Computed values

GaP, Ga-site Ti (TiGa), charge 0, spin 1/2, about D2 symmetry, nucleus: P with 4 Ga at 2.36 Å, 5.95 Å from the atom with the most spin, mean of 4 alike
functional: HSE
remark: the isotropic part lacks core polarization
eigenvalue of A(³¹P) closest to zero: 1.63 MHz
intermediate-magnitude principal value of the ³¹P hyperfine tensor: 1.70 MHz
³¹P A-tensor principal component of greatest magnitude: 2.29 MHz

InP, P-site Se complexed with an In vacancy defect (SeP–VIn), charge -1, spin 1/2, about Cs symmetry, nucleus: P with 4 In at 2.56 to 2.57 Å, 4.05 Å from the atom with the most spin
functional: HSE
remark: the isotropic part lacks core polarization
eigenvalue of A(³¹P) closest to zero: 16.5 MHz
intermediate-magnitude principal value of the ³¹P hyperfine tensor: 17.1 MHz
³¹P A-tensor principal component of greatest magnitude: 59.7 MHz